DFT-PBEsol run on interstitial O at the Σ5 (310)[001] symmetric tilt grain boundary in bcc Mo, GB coverage: 1 O/(0.31 nm²), loading: tension along the GB normal, T: 0 K, lateral lattice: fixed, bicrystal: 52 sites, min. width: 5.2 Å, GB spacing: 13 Å (remark: not checked against measurements) finished: last normal stress before it first gives way = 16.5 GPa